Computed values

At the r2SCAN+rVV10 level, Be-doped m-Hf$_{0.5}$Zr$_{0.5}$O$_2$ (P21/c), 3.12 cat% Be, with 1.56% compensating O vacancies (in-plane lattice fixed to the polar phase's (111) plane at 0% biaxial strain, most stable orientation of this phase, one Zr$_{16}$Hf$_{15}$BeO$_{63}$ special quasirandom structure) (remark: the monoclinic phase is strongly distorted) shows a mean Bader charge of Be of 1.76 e, a mean Bader charge of Hf of 2.73 e, a mean Bader charge of Zr of 2.69 e and a mean Bader charge of O of -1.36 e.
At the r2SCAN+rVV10 level, Be-doped polar orthorhombic ZrO$_2$ (Pca2₁) with Be on 3.12% of cation sites and charge-compensating vacancies on 1.56% of O sites ((001) epitaxial film, +2% biaxial strain, alloy modeled by one Zr$_{31}$BeO$_{63}$ SQS) shows a mean Bader charge of Be of 1.75 e, a mean Bader charge of Zr of 2.69 e and a mean Bader charge of O of -1.35 e.